tetragonal BaCaZn (110) (space group P4/nmm), t_film = 10.9 Å
functional: HSEsol
near-Fermi-level density of states (DOS, window half-width ≈ 0.2 eV): 0.856 states/eV per atom